DFT results

With r2SCAN molecular dynamics, we obtain for the recoil ejection of Si(OH) from the surface of Si0.5Ge0.5(100) surface whose Si–Ge dimers bear OH at Si and H at Ge, zigzagging across the row (single trajectory, E_recoil = 8.413 eV, Si(OH) kicked collectively along the outward normal, 2 Si–Si + 1 Si–Ge bonds to the surface, Si depth 2.18 Å below the top atom, cell area 1.22 nm², 0 K) an atomic-sphere magnetic moment of the Si(OH) group at t = 103.29 fs of 0.16 μB and an atomic-sphere magnetic moment of the Si(OH) group at t = 130.29 fs of 0.18 μB.